Computed values

[r2SCAN ΔSCF on r2SCAN+rVV10 geometries] Ru(0001) with a quarter monolayer of atomic oxygen adsorbed at hcp hollows in a (2×2) arrangement, surface Ru atom (bonded to O and 9 Ru, and to C of the adsorbate; 1.1 Å below the adsorbate-free surface's top heavy atom; one of 2 alike) beside intact adsorbed C2H2, adsorbed at a surface density of 0.99 × 10¹⁴ per cm²: Ru 3d5/2 binding energy (referenced to the Fermi level, calibrated to one measured line) = 280.12 eV, Ru 3d5/2 CLS relative to the substrate component = 0.12 eV, initial-state term of ΔE_B(Ru 3d5/2) relative to the substrate line = 0.12 eV, final-state contribution to the Ru 3d5/2 core-level shift relative to the substrate peak = 0.00 eV